r2SCAN meta-GGA run on 2H-CuAlO2 finished: electron mass (in the ab plane) = 1.4 m_e, electron mass (along c) = 0.40 m_e
r2SCAN+rVV10 run on defect chalcopyrite HgGa2Se4 (I-4, No. 82) finished: electron mass (in the ab plane) = 0.13 m_e, electron mass (along c) = 0.22 m_e
r2SCAN+U run on RaV2O5 (Pmmn, No. 59) finished: electron mass (along a) = 1.1 m_e
r2SCAN+U run on Pb2VO(AsO4)2 (P21/c) finished: electron mass (along c) = 1.2 m_e
r2SCAN+rVV10 run on Al(OH)2Cl·2H2O (C2/c, No. 15) finished: electron mass (at 10° from [10−1]) = 0.47 m_e, electron mass (at 24° from [101]) = 0.50 m_e, electron mass (along b) = 0.51 m_e
r2SCAN+rVV10 run on C10H5BrO3 (P-1, No. 2) finished: electron mass (at 14° from c) = 2.7 m_e, electron mass (at 18° from the normal to the ac plane) = 4.0 m_e, electron mass (at 15° from a) = 17 m_e
r2SCAN meta-GGA run on KCu7S4 (P1) finished: electron mass (at 21° from the normal to the ab plane) = 0.28 m_e, electron mass (at 21° from [1−10]) = 0.41 m_e, electron mass (at 19° from a) = 0.60 m_e
r2SCAN+rVV10 run on monoclinic KPb2Br5 finished: electron mass (along b) = 1.0 m_e, electron mass (at 12° from the normal to the bc plane) = 1.3 m_e, electron mass (at 12° from c) = 1.7 m_e
r2SCAN+rVV10 run on Rb4H2S (I41/amd) finished: electron mass (in the ab plane) = 1.8 m_e, electron mass (along c) = 17 m_e
r2SCAN+U run on CrMoO4Cl (C2/m, No. 12) finished: electron mass (along b) = 4.2 m_e, electron mass (at 11° from c) = 9.7 m_e, electron mass (at 11° from the normal to the bc plane) = 16 m_e
r2SCAN meta-GGA run on LiPaTiO5 (C2/c, No. 15) finished: electron mass (at 18° from the normal to the ab plane) = 11 m_e, electron mass (along b) = 26 m_e, electron mass (at 18° from a) = 48 m_e
r2SCAN+rVV10 run on GeBr4 (P2_1/c, No. 14) finished: electron mass (at 4° from [101]) = 2.4 m_e, electron mass (along b) = 3.6 m_e, electron mass (at 3° from [10−1]) = 5.2 m_e
r2SCAN+rVV10 run on HgTeCl (C2/m, No. 12) finished: electron mass (along b) = 0.13 m_e, electron mass (at 9° from [101]) = 0.28 m_e, electron mass (at 18° from [10−1]) = 0.37 m_e
r2SCAN+rVV10 run on C18H5F5 (P-1) finished: electron mass (at 28° from [011]) = 6.3 m_e, electron mass (at 2° from a) = 8.8 m_e
r2SCAN+rVV10 run on Rb3LaTb2Se6 (C2/m, No. 12) finished: electron mass (along b) = 0.51 m_e, electron mass (at 4° from a) = 0.53 m_e, electron mass (at 4° from the normal to the ab plane) = 0.69 m_e
r2SCAN+rVV10 run on Tl2TeO2F4 (C2/m) finished: electron mass (at 24° from the normal to the ab plane) = 0.66 m_e, electron mass (along [10−1]) = 0.74 m_e, electron mass (along b) = 3.1 m_e
r2SCAN meta-GGA run on MoFe2P12 (Pbcn, No. 60) finished: electron mass (along b) = 0.44 m_e, electron mass (along c) = 0.63 m_e, electron mass (along a) = 1.5 m_e
r2SCAN meta-GGA run on La3GdN4 (P1, No. 1) finished: electron mass (along [111]) = 0.44 m_e, electron mass (along [1−10]) = 1.1 m_e, electron mass (along [11−1]) = 3.6 m_e
r2SCAN+rVV10 run on Cs3LaPu2S6 (C2/m, No. 12) finished: electron mass (along a) = 7.9 m_e, electron mass (along b) = 8.8 m_e
r2SCAN+U run on KTlNiF6 (P-31c, No. 163) finished: electron mass (in the ab plane) = 0.85 m_e, electron mass (along c) = 1.3 m_e
r2SCAN+rVV10 run on Sn2TeSe6 (C2/m) finished: electron mass (at 14° from the normal to the bc plane) = 0.19 m_e, electron mass (along b) = 0.63 m_e, electron mass (at 14° from c) = 0.72 m_e
r2SCAN+rVV10 run on Cs2Li2TiS4 (P4_2/mcm, No. 132) finished: electron mass (in the ab plane) = 1.4 m_e, electron mass (along c) = 3.4 m_e
r2SCAN meta-GGA run on Sr4N2BrCl (P2/m, No. 10) finished: electron mass (at 10° from [10−1]) = 0.54 m_e, electron mass (along b) = 0.60 m_e, electron mass (at 3° from [101]) = 0.62 m_e
r2SCAN+rVV10 run on C4H2KN5O6 (P2_1/c, No. 14) finished: electron mass (at 2° from [101]) = 3.2 m_e, electron mass (along b) = 17 m_e, electron mass (at 24° from a) = 19 m_e